Simulation summary

Compound & Space group & System & Functional & Theoretical min. direct gap [eV] \\
\hline
palmierite-type Ba$_3$Nb$_2$O$_8$ & No. 166 & at 3 GPa & MS1 & 5.469 \\